At the HSE06 level, interstitial H near the interface of Al2SiO5 on GaN(0001) (1.8 Å into the GaN from interface 1, the Ga face, (0001), of GaN against Al2SiO5, bonded to 1 N at charge +1, bonded to 1 Ga at charge -1) (remark: one site in one model; a metastable level; the H stays a proton, with its electrons on the stack's own atoms; its depth differs with its charge; this method missed its lab check) shows a (0/-1) charge transition level above the VBM of GaN of 2.07 eV, an energy from the 0/-1 defect transition level up to the GaN CBM of 1.14 eV, an Et − Ev (0/-1), a-Al2SiO5 of 2.86 eV and a CTL (0/-1) depth below the a-Al2SiO5 CBM of 2.86 eV.
At the HSE06 level, an N vacancy near the interface of Al2O3 on GaN(0001) (0.9 Å into the GaN from interface 2, the N face, (000-1), of GaN against Al2O3) (remark: one site in one model; a metastable level; this method missed its lab check) shows a (+2/+1) charge transition level above the VBM of GaN of 0.74 eV.
At the r2SCAN level, an O vacancy with added Cl near the interface of SiO2 on the polar faces of GaN (0.7 Å into the amorphous SiO2 from interface 1, the Ga face, (0001), of GaN against SiO2) (remark: one site in one model; one charge is only metastable; the same calculation in HSE06 missed its lab check) shows a (+1/0) charge transition level above the VBM of GaN of 2.37 eV.
At the TASK level, an N vacancy near the interface of pseudomorphic Al0.25Ga0.75N on GaN(0001) (1.6 Å into the Al0.25Ga0.75N from interface 2, the N face, (000-1), of GaN against Al0.25Ga0.75N) (remark: one site in one model; the same calculation in HSE06 missed its lab check) shows a (+1/0) charge transition level above the VBM of GaN of 2.72 eV and a (0/-1) charge transition level above the VBM of GaN of 2.88 eV.